Calculated properties

r²SCAN+U gives CuO (space group I4/m) a total magnetic moment per atom of 0.00 Bohr magnetons per atom.
r²SCAN gives HfMnAu₆ (space group C2/m, No. 12) a total magnetic moment per atom of 0.56 Bohr magnetons per atom.
r²SCAN+U gives Li₄CeCu₃F₁₂ (space group Im3̄, No. 204) a total magnetic moment per atom of 0.15 Bohr magnetons per atom.
r²SCAN+U gives BiCu₂O₂(PO₄) (space group Pnma, No. 62) a total magnetic moment per atom of 0.00 Bohr magnetons per atom.
r²SCAN predicts that CsCuInP6O18 (space group P-1) has a total magnetic moment per atom of 0.04 Bohr magnetons per atom.
r²SCAN gives CePdCd (space group P6̄2m, No. 189) a total magnetic moment per atom of 0.39 Bohr magnetons per atom.
r²SCAN gives TiFePt₁₄ (space group P4/mmm, No. 123) a total magnetic moment per atom of 0.35 Bohr magnetons per atom.
r²SCAN+U predicts that Ba₄Y₂Cu₅FeO₁₄ (space group Cmmm, No. 65) has a total magnetic moment per atom of 0.00 Bohr magnetons per atom.
r²SCAN predicts that Fe₂CoPd₃ (space group Cmmm, No. 65) has a total magnetic moment per atom of 1.59 Bohr magnetons per atom.
r²SCAN gives ScRh₈ (space group I4/mmm, No. 139) a total magnetic moment per atom of 0.15 Bohr magnetons per atom.
r²SCAN predicts that La₅In₂ (space group Ibam, No. 72) has a total magnetic moment per atom of 0.00 Bohr magnetons per atom.
r²SCAN+rVV10 predicts that K₃Ce₂USe₆ (space group C2/m, No. 12) has a total magnetic moment per atom of 0.42 Bohr magnetons per atom.
r²SCAN+rVV10 predicts that La₄CICl₄ (space group C2/m, No. 12) has a total magnetic moment per atom of 0.06 Bohr magnetons per atom.
r²SCAN predicts that VMn₅Ga₄ (space group P4/mmm, No. 123) has a total magnetic moment per atom of 0.81 Bohr magnetons per atom.
r²SCAN predicts that Hf₅VFe₄ (space group P4/mmm, No. 123) has a total magnetic moment per atom of 0.01 Bohr magnetons per atom.
r²SCAN+U gives SrCdMnF₆ (space group P4₂nm, No. 102) a total magnetic moment per atom of 0.56 Bohr magnetons per atom.
r²SCAN gives Fe₃Rh₄Ge (space group P4/mmm, No. 123) a total magnetic moment per atom of 0.49 Bohr magnetons per atom.
r²SCAN+U predicts that Li4CoMnO6 (space group C2) has a total magnetic moment per atom of 0.00 Bohr magnetons per atom.
r²SCAN+rVV10 predicts that Na₂InPuI₆ (space group R3, No. 146) has a total magnetic moment per atom of 0.50 Bohr magnetons per atom.
r²SCAN+U gives K₄NiPd₃O₈ (space group C2/m, No. 12) a total magnetic moment per atom of 0.00 Bohr magnetons per atom.
r²SCAN predicts that Y₂MnRu₂ (space group Immm, No. 71) has a total magnetic moment per atom of 0.00 Bohr magnetons per atom.
r²SCAN+U gives K₃Mn₂O₈ (space group C2/m, No. 12) a total magnetic moment per atom of 0.08 Bohr magnetons per atom.
r²SCAN gives Sr₄ScTi₃O₁₂ (space group Im3̄m, No. 229) a total magnetic moment per atom of 0.05 Bohr magnetons per atom.
r²SCAN gives Y₂CoSn₄ (space group Amm2, No. 38) a total magnetic moment per atom of 0.00 Bohr magnetons per atom.
r²SCAN+U+rVV10 predicts that BaSr₂MnBr₈ (space group P2/m, No. 10) has a total magnetic moment per atom of 0.42 Bohr magnetons per atom.
r²SCAN+U gives Li₂Cu₂F₅ (space group P1̄, No. 2) a total magnetic moment per atom of 0.00 Bohr magnetons per atom.
r²SCAN predicts that Ba2AlIr3O12 (space group R-3m) has a total magnetic moment per atom of 0.00 Bohr magnetons per atom.
r²SCAN+U predicts that Sr2Fe2O5 (space group Pbam) has a total magnetic moment per atom of 0.00 Bohr magnetons per atom.
r²SCAN predicts that Ca2LaAlN (space group P4/mmm) has a total magnetic moment per atom of 0.13 Bohr magnetons per atom.
r²SCAN+rVV10 predicts that Cs6NbP4 (space group P63mc) has a total magnetic moment per atom of 0.08 Bohr magnetons per atom.
r²SCAN+rVV10 predicts that RePOCl₈ (space group Pnma, No. 62) has a total magnetic moment per atom of 0.18 Bohr magnetons per atom.
r²SCAN predicts that Ag(BF₄)F (space group P4/n, No. 85) has a total magnetic moment per atom of 0.00 Bohr magnetons per atom.